Q: What does DFT (PBEsol) give for CoAg2Al2(100) surface (I4mm) (d_slab = 11.8 Å)?
A: The DOS within ~0.2 eV of E_F is 0.481 states/eV per atom, the degree of spin polarisation around E_F is -9.54 % and the largest atomic spin magnetic moment is 1.053 Bohr magnetons.

Task: estimate the HSE06 hybrid DFT result for YScPd2(110) surface (Fm-3m) (d_slab = 7.1 Å).
Answer: DOS within ~0.2 eV of E_F 0.512 states/eV per atom

Q: What does r2SCAN meta-GGA give for a (111)-oriented film of CmPd3 (~7 Å thick, outermost Cm replaced by Hf)?
A: The DOS within ~0.2 eV of E_F is 0.448 states/eV per atom, the degree of spin polarisation around E_F is 1.51 % and the largest atomic spin magnetic moment is 6.507 Bohr magnetons.

Q: What does DFT (PBEsol) give for LaRhNiGa2(100) surface (P4/nmm) (d_slab = 4.3 Å) (remark: doubtful)?
A: The DOS within ~0.2 eV of E_F is 0.535 states/eV per atom.

Task: estimate the r2SCAN meta-GGA result for the (110) surface of LaNi3Zn2 (Cmcm) (18.4 Å film).
Answer: DOS within ~0.2 eV of E_F 0.605 states/eV per atom

Task: estimate the HISS+SOC result for CuGaGe(110) surface (F-43m) (d_slab = 4.1 Å) (remark: doubtful).
Answer: DOS within ~0.2 eV of E_F 0.336 states/eV per atom

Q: What does HISS give for InAlAsSb (Pmmn)?
A: The DOS within ~0.2 eV of E_F is 0.319 states/eV per atom.

Q: What does HSE12s give for Pd7Ag6(10-11) surface (R-3m) (d_slab = 4.4 Å)?
A: The DOS within ~0.2 eV of E_F is 0.405 states/eV per atom.

Task: estimate the r2SCAN meta-GGA result for Sr2Ir2Si (C2/c).
Answer: DOS within ~0.2 eV of E_F 0.325 states/eV per atom

Q: What does DFT (PBEsol) give for Hf3Ru2Ir(110) surface (P4/mmm) (d_slab = 9.2 Å)?
A: The DOS within ~0.2 eV of E_F is 0.447 states/eV per atom.

Q: What does r2SCAN+SOC give for Sc4Pt2AuAg(11-20) surface (R-3m) (d_slab = 11.7 Å)?
A: The DOS within ~0.2 eV of E_F is 0.665 states/eV per atom.

Q: What does vdW-DF3-opt1 give for a nanosheet of TiVSnS6 (R3) (layer count 1)?
A: The DOS within ~0.2 eV of E_F is 0.325 states/eV per atom.

Q: What does HSE06 hybrid DFT give for MgAgCu2 (I-4m2)?
A: The DOS within ~0.2 eV of E_F is 0.241 states/eV per atom and the Fermi-surface average of v_F is 14.25 10⁵ m/s.

Q: What does v2-sregTM give for Mn3Ir (Pm-3m)?
A: The DOS within ~0.2 eV of E_F is 1.037 states/eV per atom, the degree of spin polarisation around E_F is 6.65 % and the largest atomic spin magnetic moment is 0.901 Bohr magnetons.
In experiments on Mn3Ir (L12 (AuCu3 type), Pm-3m), the ordered moment is 2.6 μB (for Mn).

Task: estimate the r2SCAN meta-GGA result for WIr8 (I4/mmm).
Answer: DOS within ~0.2 eV of E_F 0.696 states/eV per atom

Task: estimate the r2SCAN meta-GGA result for the (100) surface of Ta3Pd (Cmmm) (5.2 Å film).
Answer: DOS within ~0.2 eV of E_F 1.016 states/eV per atom

Q: What does MGGAC give for a nanosheet of ZrTi2SnSe8 (C2/m) (2 ML) (remark: doubtful: the cells may differ in a second way, such as a distortion that only some of them made, so their differences needn't come from the stated change)?
A: The DOS within ~0.2 eV of E_F is 0.066 states/eV per atom.

Task: estimate the r2SCAN+SOC result for Pd8AuIn2(001) surface (Immm) (d_slab = 12.0 Å).
Answer: DOS within ~0.2 eV of E_F 0.680 states/eV per atom

Q: What does optB86b-vdW give for Ti3Fe2Pd (P4/mmm)?
A: The DOS within ~0.2 eV of E_F is 0.701 states/eV per atom.

Q: What does DFT (PBEsol) give for Ir2PtNiAl4(110) surface (P4mm) (d_slab = 10.4 Å)?
A: The DOS within ~0.2 eV of E_F is 0.479 states/eV per atom.

Task: estimate the DFT (PBEsol) result for LaGa3 (C2/m).
Answer: DOS within ~0.2 eV of E_F 0.237 states/eV per atom

Q: What does r2SCAN+D3(BJ)-ATM give for the (100) surface of VRu4Ge3 (I4/mmm) (10.6 Å film) (remark: doubtful)?
A: The DOS within ~0.2 eV of E_F is 0.327 states/eV per atom.

Task: estimate the HSE06 hybrid DFT result for Nb5AlSn2(101) surface (I4/mcm) (d_slab = 4.6 Å).
Answer: DOS within ~0.2 eV of E_F 0.579 states/eV per atom

Q: What does DFT (PBEsol) give for the (101) surface of Sc3Ir2Ni (P4/mmm) (9.0 Å film)?
A: The DOS within ~0.2 eV of E_F is 0.457 states/eV per atom.